Calculated properties

| crystal | functional | remark | result |
|---|---|---|---|
| V_Sn defect in a suspended 1T-SnSe2 monolayer | HSE | a charge is only barely stable | most stable charge with Fermi level in mid gap 0.00 e; highest stable charge 2 e; lowest stable charge 0.00 e |
| Ti on Mo's site beside an adatom of H in free-standing monolayer 2H-MoS2 | dielectric-dependent range-separated hybrid r2SCAN | - | most stable charge with Fermi level in mid gap -1 e; highest stable charge 1 e; lowest stable charge -1 e |
| Ta on Zr's site beside an adatom of H in free-standing monolayer 1T-ZrS2 | dielectric-dependent range-separated hybrid r2SCAN | - | most stable charge with Fermi level in mid gap 2 e; highest stable charge 2 e; lowest stable charge -1 e |
| CH_S in free-standing monolayer 1T-SnS2 | dielectric-dependent range-separated hybrid r2SCAN | a further charge may be stable; a charge is only barely stable | most stable charge with Fermi level in mid gap -1 e; highest stable charge 2 e; lowest stable charge -1 e |
| substrate-free 1L 2H-WS2 with one Ru adatom | HSE | - | most stable charge with Fermi level in mid gap 0.00 e; highest stable charge 1 e; lowest stable charge -1 e |
| vacancy at a S site in free-standing monolayer puckered GeS | dielectric-dependent range-separated hybrid r2SCAN | a charge is only barely stable | most stable charge with Fermi level in mid gap 0.00 e; highest stable charge 1 e; lowest stable charge -2 e |
| Ti_W + H adatom pair in a suspended 2H-WSe2 monolayer | r2SCAN+rVV10 | - | most stable charge with Fermi level in mid gap -1 e |
| substitutional point defect In_B in an unsupported h-BN monolayer | dielectric-dependent range-separated hybrid r2SCAN | - | most stable charge with Fermi level in mid gap 0.00 e; highest stable charge 0.00 e; lowest stable charge -2 e |